Computed values

Calculations on hexagonal Au1 Ca1 Sb1 (No. 186) with PET-OMAD-S (machine-learned potential) yield a Hill-averaged shear modulus G_H of 29.74 GPa, a Hill-averaged Young's modulus of 76.74 GPa, a stiffness matrix element C11 of 122.9 GPa, a stiffness matrix element C12 of 70.55 GPa, a stiffness matrix element C13 of 37.33 GPa and a stiffness matrix element C33 of 63.02 GPa.

Calculations on Rb2CuBr3Cl (Amm2) with MACE-MPA-0 (machine-learned potential) (remark: not the ground state) yield a Hill-averaged shear modulus G_H of 5.79 GPa, a Hill-averaged Young's modulus of 14.22 GPa, a ν_VRH of 0.229, an aggregate compressional wave velocity V_P of 2.310 km/s, a polycrystalline transverse sound velocity of 1.371 km/s and an elastic Debye temperature θ_D of 133.0 K.

With HSE06, we obtain for YIn2Al (P4/mmm) a formation enthalpy of -0.46 eV/atom.

Calculations on trigonal Br1 K1 Pd1 S6 (No. 149) with PBEsol+DMFT yield a highest long-lived on-site d-electron moment in the paramagnetic (PM) phase of 0.056 μ_B, a maximum instantaneous local moment of a d shell of 0.832 μ_B and a mass enhancement m*/m of 1.014.